Calculated properties

crystal; case; functional; remark; yttrium segregation energy with respect to the slab center (negative values favor segregation) [eV per Y]
substrate-free Hf0.5Zr0.5O2 film with a thickness of 6 cation layers, cut parallel to the (100) plane of the polar Pca21 crystal; polar axis c, Hf and Zr in alternate planes, 1×2 cell, bare, doped with 1 Y for Hf and 1 interstitial H per 51 Å² cell, dopants in the second cation layer at the face with the lower vacuum level before doping; r²SCAN on r²SCAN+rVV10 geometries; "the same calculation in r2SCAN+rVV10 missed its lab check; includes a move of the H to the surface; the doped film is only metastable with the dopants in the middle"; -1.093